Computed values

| compound | symmetry | functional | remark | result |
|---|---|---|---|---|
| Na₃Ni₁₀O₂₀ | P1̄, No. 2 | r2SCAN+rVV10 | - | formation energy from the elements -1.17 eV atom⁻¹ |
| Na₂Mn₃Cl₈ | R3̄m, No. 166 | r2SCAN+U | the magnetic order is undecided | largest atomic magnetic moment 4.51 μB; μ_0M_s 0.00 T; energy by which FM order is favored over the best competing order 0.0 meV per magnetic atom |
| SrLa₂O₄ | R3̄m, No. 166 | DFT (r2SCAN) | - | calculated min. direct gap 4.35 eV |
| RbKSe | Pnma, No. 62 | hybrid DFT (HSE06) | - | calculated energy gap 3.00 eV |